Li4NiSi2O7 (space group Cc) by r2SCAN+U -> formation energy from the elements -2.55 eV/atom